Simulation summary

- Re(0001)/BiNbO4(010) interface: r2SCAN+rVV10 shortest distance across 2.38 Å, interface dipole 1.66 eV
- Sm0.9Nb0.1O1.6–4H-SiC interface: r2SCAN meta-GGA (remark: a learned potential made the glass) insulator density 6.79 g/cm³, insulator's optical permittivity 4.02
- NiGe on Ga2AsSb(110): r2SCAN meta-GGA interface energy 0.867 J/m²
- TiB2(0001)/Ba4As2O(001) interface, lattice match 3: r2SCAN+rVV10 with HSE06 band edges (remark: this method failed a lab check: a barrier's change between two metals on one substrate) electron barrier 1.03 eV, hole barrier 0.105 eV
- monolayer ZrSe3 on Au(100): r2SCAN+rVV10 with HSE06 band edges (remark: the sheet didn't stay whole; this method failed a lab check: a barrier's change between two contacts, against spectra) electron barrier 0.509 eV, hole barrier 0.714 eV
- rhombohedral Ga2O3(0001)/AlPO4(0001) interface: r2SCAN+rVV10 shortest distance across 1.74 Å, interface dipole -2.39 eV
- film of W(110) on HfC(001): r2SCAN+rVV10 work of separation 3.62 J/m², work of adhesion (at most twice the metal's surface energy) 3.62 J/m², contact angle 94.3 degrees, spacing 1.62 Å
- RbNdO2(10-14)/InGaP2(100) [zincblende (110)] interface, lattice match 2: r2SCAN+rVV10 work of separation 0.687 J/m², shortest distance across 2.14 Å, interface dipole -2.64 eV
- Mg3Se2S (space group Cmc21), (010) surface: r2SCAN meta-GGA surface energy 0.5 J/m²
- Tm(0001)/Pt3Ge(101) interface: r2SCAN+rVV10 work of separation 4.56 J/m², shortest distance across 2.64 Å, contact potential -2.08 eV
- Mg2GeO4(110)/Rb2Te(110) junction, lattice match 2: r2SCAN+rVV10 with HSE06 band edges valence offset (film less substrate) -2.76 eV, conduction offset (film less substrate) -0.0356 eV
- YB6(110)/InGa3N4(010) [wurtzite (11-20)] interface: r2SCAN+rVV10 with HSE06 band edges (remark: this method failed a lab check: a barrier's change between two metals on one substrate) electron barrier 0.580 eV, hole barrier 1.61 eV
- Hf3NiSi3 (space group C2/m, monoclinic): r2SCAN meta-GGA bulk modulus 170 GPa
- 1L-PtSTe/1L-HfSSe: r2SCAN+rVV10 with HSE06 band edges electron barrier from the lower sheet into the upper 0.909 eV
- TaC(100)/CuAlS2(101) interface: r2SCAN+rVV10 (remark: this method failed a lab check: work of separation) work of separation 0.971 J/m²
- rhombohedral GeTe(11-20)/Cs2P3(100) interface: r2SCAN+rVV10 work of separation 0.324 J/m², shortest distance across 2.52 Å, interface dipole 1.92 eV
- NiTiO3(0001)/SiO2(101) (P4_12_12) interface: r2SCAN+rVV10 shortest distance across 1.62 Å, interface dipole -2.89 eV
- monolayer HfS2 on In(101): r2SCAN+rVV10 unrelaxed work of separation 0.498 J/m², spacing 3.00 Å, work function of the contact 3.91 eV, change of vacuum level on adding the sheet 1.14 eV
- TaSb2(20-1)/Ti3InN(110) interface, lattice match 4: r2SCAN+rVV10 work of separation 2.86 J/m², shortest distance across 2.63 Å, contact potential 1.43 eV
- interface of InP with In0.75Al0.25As0.4375P0.5625, (001) orientation, at the in-plane lattice constant of InP: HSE06 + spin-orbit coupling electron barrier from the first layer into the second 0.128 eV, hole barrier from the first layer into the second -0.0969 eV, calculated first layer's gap 1.38 eV, calculated second layer's gap 1.42 eV
- Na(100)/Ta5B6(111) interface: r2SCAN+rVV10 work of separation 1.32 J/m², shortest distance across 2.60 Å, contact potential -1.74 eV
- Ta5Si3 on a Ge(111) substrate: r2SCAN with HSE06 band edges electron barrier 0.639 eV, hole barrier 0.0132 eV
- Tl on a CdZnTe2(001) substrate: r2SCAN with HSE06 band edges (remark: this method failed a lab check: a barrier's change between two contacts on one III–V crystal; this method failed a lab check: a barrier's change between two nitrides or other such compounds on Si or Ge) electron barrier 0.782 eV, hole barrier 0.695 eV
- Ag(111)/hexagonal CdSe(0001)A interface: r2SCAN+rVV10 with HSE06 band edges (remark: this method failed a lab check: a barrier's change between two metals on one substrate) electron barrier 0.126 eV, hole barrier 1.33 eV [measured: Ag on CdSe: Schottky barrier for electrons = 0.43 eV (300 K, n-type)]
- NdSF(001)/RbLaSe2(10-11) junction: r2SCAN+rVV10 with HSE06 band edges (remark: 4f levels left out) valence offset (film less substrate) -0.761 eV, conduction offset (film less substrate) -1.58 eV
- AlInP2(100) [zincblende (110)]/Ca2SnO4(010) interface, lattice match 3: r2SCAN+rVV10 work of separation 2.22 J/m², shortest distance across 1.79 Å, interface dipole 0.481 eV
- monoclinic Ga2O3(100)/Ga2Te5(121) interface: r2SCAN+rVV10 work of separation 0.387 J/m², shortest distance across 2.06 Å, interface dipole -0.476 eV
- SrSn(001)/hexagonal MoS2(0001) interface, lattice match 2: r2SCAN+rVV10 shortest distance across 2.95 Å, interface dipole -1.15 eV
- 1L-Bi2Te3/1L-In2Se3-oct: HSE06 with r2SCAN's spin-orbit shift calculated lower sheet's gap 1.50 eV
- CsCu2Sc3Se6 (space group C2/m, monoclinic): TASK calculated excess of the least direct gap over the band gap in TASK 0.21 eV
- AlAs(110)/InP(110) interface: r2SCAN+rVV10 work of separation 1.85 J/m², shortest distance across 2.37 Å, interface dipole 0.0896 eV
- HfTl/ZrO2 stack: r2SCAN meta-GGA (remark: a learned potential made the glass; this method failed a lab check: effective work function on HfO₂) effective work function 3.67 eV